First-principles data

Sn2TiSr2BaO9 [P3m1] | HSE06 | average volume per atom 13.0 Å³ per atom
Ga2In4N3As3 [P3m1] | vdW-DF3-opt2 | average volume per atom 20.1 Å³ per atom
NaAlP2Se6 [C2] | vdW-DF2 | average volume per atom 27.1 Å³ per atom
Fe4SrBaP2As2 [Amm2] | r2SCAN | average volume per atom 18.0 Å³ per atom